r2SCAN meta-GGA run on HfO₂ (P2₁/c, monoclinic), baddeleyite cell with a < b < c and monoclinic angle 100°, under isotropic tensile stress (remark: not checked against measurements; the functionals may not fail in the same way) finished: σ_ideal/(3B) = 0.025